[r²SCAN] N5Nb4 [I4/m], (310)-oriented surface: work function = 3.33 eV
[r2SCAN+rVV10] N4Sc3Zr [Cmmm], (010)-oriented surface: surface energy per unit area = 1.72 J/m^2